gallium aluminum nitride (GaAl2N3) (P3m1), neutral nitrogen vacancy (V_N) (next to 1 Al and 3 Ga), 24-atom supercell, referenced to the pure elements
functional: LDA
remark: doubtful: it includes the strain energy of another functional's geometry
formation energy E_f: 4.33 eV

ordered In0.4Al0.6Sb (Cm), neutral aluminum antisite on the antimony site (Al_Sb) (site 5 of 5), 30-atom supercell, referenced to the pure elements
functional: PBE
formation energy E_f: 1.98 eV